Simulation summary

We ran hybrid DFT (HSE06) on Rb3SiS3 (space group C2/m, No. 12) and found that its atomic volume is 31.0 Å^3/atom.
We ran DFT (r2SCAN) on the (21-34) surface of Ti8O13 (space group R-3) and found that its surface formation energy is 0.87 J m⁻².